Computed values

Formula	Symmetry	Case	Method	Magnetic moment [μB/atom]
trigonal Ni₂Cu(112̄0) surface	#164	3.8 Å film	DFT (LDA)	0.41